Calculated properties

PdNiIn2Bi [P3m1, #156] by r2SCAN → density of states within about 0.4 eV of the Fermi energy 0.476 states/eV per atom
V2SnPtS7Te [Cm] by HSE06 → magnetic moment per atom 0.24 μB per atom
AuTlBr4 [C2/m, #12], 2D slab, N = 3 layers by r²SCAN+rVV10 → calculated Eg^dir 1.119 eV
CsLi2H6N3 [Cmcm], Ge substituting for N (5-fold site), 1 in 12 by r2SCAN → a 9.195 Å, cell length b 11.49 Å, c-axis lattice parameter 5.369 Å, ⟨dNN⟩ (dopant site, 2-fold coordination) 1.582 Å, volumetric strain based on volume per atom 8.968 %